[DD-r2SCAN] InGaZnO4 in P2/m, Al on Ga's site next to interstitial F, with its cations ordered, net spin 2 μB at charge +1 and 1 μB at charge 0 (remark: the same atoms are lower as another defect): mass-weighted displacement ΔQ between the charge states (+1/0) = 3.64 amu^½ Å, largest displacement of an atom between the charge states (+1/0) = 0.26 Å
[HSE] monoclinic HfO2 in P21/c, La on Hf's site next to Zr on Hf's site, net spin 3 μB at charge +2 and 2 μB at charge +1: mass-weighted displacement ΔQ between the charge states (+2/+1) = 3.27 amu^½ Å, largest displacement of an atom between the charge states (+2/+1) = 0.14 Å
[HSE] GaN (gallium nitride), Ca-for-Ga substitution neighboring a P-for-N substitution, net spin 0 μB at charge +1 and 1 μB at charge 0, in a metastable form at charge +1 (remark: it has rearranged away from the named sites): mass-weighted displacement ΔQ between the charge states (+1/0) = 12.96 amu^½ Å, largest displacement of an atom between the charge states (+1/0) = 1.02 Å
[DD-r2SCAN] α-Al2O3 in R-3c, Tc on Al's site, net spin 1 μB at charge -1 and 0 μB at charge -2: mass-weighted displacement ΔQ between the charge states (-1/-2) = 1.52 amu^½ Å, largest displacement of an atom between the charge states (-1/-2) = 0.10 Å